PET-OMat-S (machine-learned potential) predicts that C15 Mo2Zr (+2.4% biaxial strain in the (001) plane) has an energy relative to the unstrained cell of 13.84 meV/atom and a mean in-plane stress, positive in tension of 4.909 GPa.
SevenNet-0 (machine-learned potential) predicts that NbWC (space group P4/nmm) has a bulk modulus of 273 GPa.